r2SCAN ΔSCF on HSE06 geometries gives an O atom (bonded to 4 Al at 1.88 to 1.97 Å; 2.6 Å into the amorphous Al2O3 from the interface) in a stack of Al2O3/In0.5Ga0.5As(001) stack (cation-terminated substrate) (remark: atoms' shifts narrowly missed their lab check; one small model of the interface; the alloy is an ordered stand-in) an O 1s binding energy shift relative to the average inside the amorphous Al2O3 of -0.32 eV. r2SCAN+rVV10 predicts that the reaction O-InMe2* + NH2 → O-InMe(CH2)* + NH3 (hydrogen abstraction by a radical; following O-H* + InMe3 → O-InMe2* + CH4; the grafted In is bonded to one O and one OH of the surface) on α-cristobalite SiO2(101) at a hydroxyl coverage of 4.9 nm⁻² (one OH per silanol Si) (1.63 nm² supercell) (remark: no other adsorption site was searched) has a ΔE_ZPE for reactant adsorption before reaction of 0.06 eV. r2SCAN+rVV10 predicts that CF4 adsorbed on Si(100)-(2×1) with one OH and one H per dimer, all OH on the same side of the row (not dissociated, surface concentration 0.85E14 cm-2) (remark: not checked against measurements) has an electronic adsorption energy ΔE_ads, exothermic negative of -0.23 eV. PBE0-D3(BJ)/SMD//B3LYP-D4 with no outer waters gives the aqueous conversion of [Ca(H2PO4)(H2O)7]⁺ (dodecahedral, singlet, ligand bound by 1 phosphoryl O, protonated at phosphoryl O ×2) to [Ca(H2PO4)(H2O)6]⁺ (capped trigonal prismatic, singlet, ligand bound by 1 phosphoryl O, protonated at phosphoryl O ×2) (balanced by liquid water; ligand, in any protonation state: phosphate) (remark: not checked against measurements) a standard Gibbs energy change at 25 °C of -8.8 kJ mol⁻¹. r2SCAN+rVV10 gives Rh_Mo point defect in suspended monolayer 2H-MoSe2 (remark: not checked against measurements) a charge-neutral formation energy from face-centered cubic rhodium and body-centered cubic molybdenum of 3.03 eV. r2SCAN-D4//PBE0-D3(BJ) gives the gas-phase reaction BH2(OiPr) → BH2(OH) + propene (remark: not checked against measurements) a single-step enthalpy barrier at 298 K of 222.3 kJ mol⁻¹. r2SCAN+rVV10 predicts that substrate-free 1L black phosphorus (phosphorene) with one adsorbed N atom has a lowest-energy charge state for a mid-gap Fermi level of 0.00 e. LDA gives wurtzite-structure GaN containing 8.33 at.% magnesium and 8.33 at.% titanium relative to total cations (cell and ions relaxed to zero stress, one Ga40Mg4Ti4N48 SQS cell, single ferroelectric domain) (remark: not checked against measurements) an e33 piezoelectric coefficient of 1.05 C/m2, an e31 piezoelectric coefficient of -0.47 C/m2, an e15 piezoelectric coefficient of -0.28 C/m2 and a thin-film piezoelectric stress constant e31,f (clamped) of -0.80 C/m2. ωB97M-V//r2SCAN+rVV10 predicts that the reaction C6H11O* + H2O → C6H12O + OH* at a full inhibitor layer of 3-hexyne (bound by hexyne + H* → C6H11*; 2.5 per nm²) on amorphous HfO2 with 6.7 OH per nm² (1.19 nm² cell) (remark: r2SCAN+rVV10 missed its lab check on layers' densities and losses; one patch of a glass that a learned potential made) has an activation energy from the adsorbed state of 0.96 eV, a transition-state energy relative to the separated reactants of -0.06 eV, an energy of the adsorbed products relative to the separated reactants of -0.22 eV, a ΔE_rxn (separated reactants → separated products) of 0.55 eV and a desorption energy of the gaseous by-product of 0.77 eV. r2SCAN+rVV10 predicts that one W atom on free-standing pristine monolayer 1H-WSe2 (where it lands) has a q_Bader(W) of 0.42 e, a m_Hirshfeld(W) of 4.31 Bohr magnetons, a net magnetic moment (spin) of 6 Bohr magnetons, a shortest W–Se distance d_min of 2.57 Å and a nearest-neighbor W-W distance of 3.26 Å. r2SCAN+rVV10 predicts that perovskite-type SrCeO3 (SG Pnma, σij = 0, pseudocubic a ≤ b ≤ c) has a unit cell parameter a of 4.285 Å, a cell parameter along the b axis of 4.296 Å, a c-axis lattice constant of 4.296 Å and a formula-unit volume of 79.06 Å^3. transition-state theory with Eckart tunneling on PW6B95-D3(BJ)//ωB97X-D3(BJ) predicts that the gas-phase insertion MoH2Cp2 + SiH2 → MoH(SiH3)Cp2 (remark: the same calculation in ωB97M-V missed its lab check on rates; in ωB97M-V at 300 °C it's limited by collisions, so only an upper bound; overstated, as the saddle lies below the reactants; may be far slower at low pressure) has a log₁₀ of the rate coefficient in cm³ molecule⁻¹ s⁻¹ at 100 °C in the high-pressure limit of -9.4, a log₁₀ of the rate coefficient in cm³ molecule⁻¹ s⁻¹ at 200 °C in the high-pressure limit of -9.3, a log₁₀ of the rate coefficient in cm³ molecule⁻¹ s⁻¹ at 300 °C in the high-pressure limit of -9.3 and a log₁₀ of the rate coefficient in cm³ molecule⁻¹ s⁻¹ at 400 °C in the high-pressure limit of -9.2. ωB97X-D3(BJ) (ωB97X-V for some structures) gives the gas-phase reaction Ru(C6H6) + Si(NH2)4 → RuH(NHSi(NH2)3)(C6H6) (second reactant: a molecular model of an amino group; surface modeled: silicon nitride) (remark: another of the model's groups binds in the highest saddle, which may lie too low) a Δ‡S at 298 K and 1 bar (triplet path, vs. separated reactants) of -137.3 J/(mol K) and a change in zero-point energy on going from the free reactants to the triplet transition state of -10.7 kJ mol⁻¹. optB88-vdW//rev-vdW-DF2 gives the reaction HCOOH* → HCOO* + H* on Ru(0001) precovered with 1.3 (EtCp) per nm² (1.59 nm² cell) (remark: the same calculation in rev-vdW-DF2 missed its lab check on clean surfaces' barriers; any barrier to entering the layer is left out) an ETS relative to the gas-phase reactant of -0.63 eV. ωB97M-V//ωB97X-D3(BJ) predicts that gaseous GeCl3(NiPr2) (name: trichloro(diisopropylamino)germane) has a N 2p character of the orbital vacated on vertical ionization of 69 %, a C 2p character of the orbital vacated on vertical ionization of 16 %, a Cl 3p character of the orbital vacated on vertical ionization of 5 % and a root-mean-square orbital radius r_rms of the electron removed by vertical ionization of 1.7 Å. ωB97M-V/SMD//B3LYP-D4 predicts that the aqueous cleavage of the Si-H bond of Si(GeH3)F2-H (a cluster model of SiGe) by HF2⁻ (3 further explicit waters, etchant at 1 mol/L, associative path) (remark: this method missed its lab check; in ωB97M-V/SMD it lies below a neighboring minimum, so is no barrier from that side) has a ΔG‡(TS1) vs. separated reactants (Si–F formation, 25 °C) of 17.9 kJ mol⁻¹. r2SCAN+rVV10 predicts that a polar Pca2_1 HfO2(001) slab between the O faces of two RuO2(100) electrodes shorted together (8 cation planes thick, rutile RuO2 strained to fit the film, abrupt single-domain model, polarization counted from cubic fluorite) (remark: the same calculation in HSE06 missed its lab check; an electrode reconstructed; sensitive to spin) has an electron injection barrier at the electrode from which the polarization points away of 4.08 eV, an EC − EF at the interface that the polarisation points towards of 2.37 eV, a p-type SBH (polarization away from the interface) of 0.85 eV and a hole injection barrier at the electrode to which the polarization points of 2.56 eV. optB88-vdW//rev-vdW-DF2 predicts that the reaction WOF4(g) + 5 SiH4(g) → WSi2(s) + 2 SiF2(g) + SiO(g) + 10 H2(g) (remark: this method missed its lab check, putting depositions too far uphill) has an electronic reaction energy ΔEr of 0.42 eV, a Gibbs reaction energy at 200 °C, all gases at 1 bar each of -3.96 eV, a Gibbs reaction energy at 300 °C, all gases at 1 bar each of -4.78 eV and a Gibbs reaction energy at 400 °C, all gases at 1 bar each of -5.62 eV. r2SCAN gives BaTiO3 (P4mm) (tetragonal perovskite structure, in tension along [110], other stresses relaxed) (remark: in r2SCAN the structure is unstable, or nearly so, even before it's strained) a lateral strain normal to both the tensile axis and [001] at 1% elongation of 0.0 %, a lateral strain normal to both the tensile axis and [001] at 2.5% elongation of -0.1 %, a lateral strain normal to both the tensile axis and [001] at 5% elongation of -0.2 %, a lateral strain normal to both the tensile axis and [001] at 7.5% elongation of -0.3 %, a lateral strain normal to both the tensile axis and [001] at 10% elongation of -0.2 % and a lateral strain normal to both the tensile axis and [001] at 12.5% elongation of -0.2 %. r2SCAN ΔSCF on r2SCAN+rVV10 geometries gives a surface W atom (bonded to H and 10 W, and to S of the adsorbate; level with the adsorbate-free surface's top heavy atom) beside reacted BuSH (split into C4H9S (on W) and H (on W)) on bare W(110) slab (at a coverage of 0.88/nm²) (remark: its lab check passed, but had no case like this; other products may be lower) a BE(W 4f7/2) relative to the Fermi edge with single-line experimental calibration of 31.27 eV, a W 4f7/2 core-level shift with respect to the substrate line of -0.12 eV, an initial-state contribution to the substrate-referenced tungsten 4f7/2 binding-energy shift of 0.03 eV and a final-state (screening) contribution to the W 4f7/2 binding energy shift from the substrate line of -0.15 eV. harmonic transition-state theory on RPBE//rev-vdW-DF2 predicts that the reaction AlH(CH3)2I* + Cu* → AlH(CH3)I* + Cu(CH3)* on Al-terminated θ-CuAl2(001) (remark: the saddle is only one stage's, and another may be higher; DFT didn't follow the whole path) has a lg(k_rev/s⁻¹) at 300 °C, site-normalised, unit coverages of 5.7. r2SCAN+rVV10 gives one adsorbed Cu atom at a B-type step (triangular microfacet) of Cu(111) with an alternating Cu–Ta step edge (remark: this method missed its lab check on barriers; the adatom is metastable, as it's lower once it enters or rearranges the surface; the added element's arrangement is assumed) an energy barrier for adatom hops across the upper terrace of 0.042 eV, a diffusion barrier for hopping along the lower step edge of 0.679 eV, a step-descent barrier by hopping, from the upper step edge of 0.251 eV, an excess energy of the hop-down transition state over the terrace-hop transition state of -0.034 eV, an Ea for step descent by exchange (initial state at the upper step edge) of 0.114 eV and a step-edge (Ehrlich–Schwoebel) barrier for interlayer exchange, descent saddle minus terrace saddle of -0.171 eV. rev-vdW-DF2 gives an epitaxial Fe film lattice-matched in plane to fcc Co(111) (remark: the same calculation in r2SCAN+rVV10 missed its lab check on wetting) an energy change per atom on transferring metal from its unstrained bulk to monolayer 3 of 0.15 eV. HISS predicts that Cl_O in amorphous In-Ga-Zn-O (In:Ga:Zn = 1:1:4) (remark: a learned potential made the glass; not checked against measurements; some of its traps are shallow in r2SCAN, and may ionise in a larger cell) has a standard deviation of the (+1/-1) charge transition level over sites of 0.25 eV.